DFT results

BeSnF4 (Pmn21) by r2SCAN meta-GGA -> calculated least direct gap 5.24 eV
ZrBr2Cl2 (Cmmm) by r2SCAN+rVV10 -> lowest optical vibration 20 cm⁻¹, highest vibration at Γ, with the longitudinal shift 423 cm⁻¹